Simulation summary

Within r2SCAN0, In2 O6 Sn1 Zn1 (R3) is found to have a calculated min. direct gap of 4.122 eV.
La1 Zn6 Zr1 (P$\bar{6}$m2) was studied in DFT (r2SCAN), where its crystallographic density D$_x$ equals 7.053 g cm⁻³, its ⟨d$_{NN}$⟩ equals 2.740 Å, its lattice constant a equals 6.256 Å, its c equals 4.323 Å and its mean distance between the lanthanum site and the 12 closest atoms equals 3.067 Å.
As1 Br1 Te1 (P3m1) was studied in DFT (LDA), where its ΔE$_f$ equals -0.40 eV/atom.
Within DFT (r2SCAN), C2 Ge1 Hf4 S1 (P$\bar{6}$m2) is found to have a ρ(300 K) of 41.6 uOhm cm.
Zr2V2CN (P2/m) was studied in r2SCAN+D3(BJ), where its calculated E$_g$ equals 0.00 eV.
Within DFT (r2SCAN), ordered Ga$_{0.25}$Al$_{0.75}$P$_{0.5}$Sb$_{0.5}$ (R3m) is found to have a lattice constant a of 4.116 Å, a c of 40.45 Å, a crystallographic density D$_x$ of 3.828 g cm⁻³, a ⟨d$_{NN}$⟩ of 2.466 Å, a minimum first-shell coordination distance d$_{min}$ of P of 2.368 Å and a longest P–X distance (X = first-shell neighbor) of 2.480 Å.
Within PET-MAD-S 1.6 (machine-learned potential), Au2 Hf1 Sc2 (P$\bar{3}$m1) (remark: without LO-TO splitting) is found to have a highest phonon wavenumber at q = 0 (without LO–TO splitting) of 226 cm^-1.
ordered SnSi$_{1.5}$Ge$_{0.5}$C$_2$ (P3m1) was studied in DFT (r2SCAN), where its ΔE$_f$ equals 0.44 eV/atom.
BaAg2Se2 (P-3m1) was studied in hybrid DFT (HSE06) (remark: without LO-TO splitting), where its highest phonon wavenumber at q = 0 (without LO–TO splitting) equals 157 cm^-1.
Within hybrid DFT (HSE06), As6 In7 Sb1 (R3m) is found to have a calculated E$_g$ of 0.00 eV.
Within DFT (r2SCAN), P4 Sr3 Zn2 (C2/m) is found to have a lowest zone-centre optic mode frequency (negative when imaginary) of 87.33 cm^-1.
Within DFT (r2SCAN), Li2Pd3Zn (P4/mmm) is found to have a density of states within about 0.2 eV of the Fermi energy of 0.185 states/eV per atom.
ordered In$_{0.5}$Al$_{0.5}$P$_{0.25}$Sb$_{0.75}$ (Pmm2) was studied in MACE-MPA-0 (machine-learned potential), where its mean atomic volume equals 30.1 Å3/atom.
Within DFT (LDA), Hg2 Mg1 Pb1 S2 Te2 (C2) (remark: doubtful: it includes the strain energy of another functional's geometry) is found to have a ΔE$_{mix}$ vs. I$\bar{4}$ PbHg$_2$MgTe$_4$ and I$\bar{4}$ PbHg$_2$MgS$_4$ of -3.636 meV atom⁻¹.
Ba2 Rh2 Zn1 (R$\bar{3}$m) was studied in DFT (r2SCAN), where its ΔE$_f$ equals -0.33 eV/atom.
Rh4 Ta1 V3 (I4/mmm) was studied in DFT (LDA), where its density of states within about 0.4 eV of the Fermi energy equals 1.077 states/eV per atom.
Al1 B1 In1 Sb3 (Cm) was studied in DFT (r2SCAN), where its ΔE$_f$ equals 0.07 eV/atom.
Within DFT-PBEsol, ordered Ba$_{0.5}$Sr$_{0.5}$O (Pbcm) ((2+2) SL) is found to have a mean atomic volume of 18.2 Å3/atom.
Be2Cd2SeTe3 (Fmm2) was studied in hybrid DFT (HSE06), where its calculated E$_g$ equals 2.21 eV.
Within DFT (r2SCAN), Ir1 Zr5 (Cmmm) is found to have a density of states within about 0.2 eV of the Fermi energy of 1.363 states/eV per atom.
Pt3 V2 Zn1 (P4/mmm) (uniaxial strain ε = -0.75% along [001]) was studied in DFT (LDA), where its mean atomic volume equals 13.5 Å3/atom.
Within MACE-MPA-0+D3(BJ) (machine-learned potential), copper aluminium ditelluride (I$\bar{4}$2d) is found to have a lowest zone-centre optic mode frequency (negative when imaginary) of 53.74 cm^-1.
Ag1 Ni1 Pt1 Zn1 (I$\bar{4}$m2) was studied in DFT (r2SCAN), where its ρ(300 K) equals 5.8 uOhm cm.
CdHgSnGeAs4 (I-4) was studied in DFT (LDA), where its ΔE$_f$ equals 0.01 eV/atom.
Within PET-OMat-S (machine-learned potential), ordered In$_{0.5}$Ga$_{0.5}$BN$_2$ (I$\bar{4}$2m) is found to have a mean atomic volume of 9.4 Å3/atom.
TaNi5 (Cmmm) (-0.75% biaxial strain in the (001) plane) was studied in EAM (force field) (remark: without LO-TO splitting), where its highest phonon wavenumber at q = 0 (without LO–TO splitting) equals 304 cm^-1.
Within mBEEF, SrBaAl2 (Amm2) is found to have a mean atomic volume of 36.5 Å3/atom.
V3Cu4 (P6/mmm) was studied in DFT (r2SCAN), where its ρ(300 K) equals 43.8 uOhm cm.
Within SevenNet-0 (machine-learned potential), EuAgSF (P4/nmm) is found to have a lowest zone-centre optic mode frequency (negative when imaginary) of 21.76 cm^-1.
ordered In$_{0.25}$Ga$_{0.75}$P (R3m) was studied in DFT (r2SCAN), where its static dielectric constant equals 11.9.
Within DFT (r2SCAN), antiperovskite Sr3PbO (Pm-3m) (remark: doubtful: the gap is so narrow that the bands may be crossed or inverted) is found to have a calculated E$_g$ of 0.06 eV.
Within SCAN+rVV10, H2 K2 Se1 (C2/c) (remark: doubtful) is found to have a CBM effective mass of 0.62 m_e.